First-principles data

## low-density amorphous InGaZnO4 (5.24 g/cm³), Zn atom (bonded to 4 O; 2.77 Å from the defect) at interstitial H (charge -1; as a hydroxyl; nearest metals In at 2.5 Å, In at 2.7 Å, Zn at 2.8 Å, In at 2.8 Å and In at 3.1 Å)
r²SCAN results
remark: such values missed their lab check; a learned potential made the glass; metals trap two of the electrons, and in HSE06 such forms are almost never as stable as charge +1; includes a lasting rearrangement of the glass; the sign means little, as η is near 1
⁶⁷Zn NQCC (C_Q): -25.5 MHz
asymmetry ηQ of the quadrupole coupling tensor: 0.96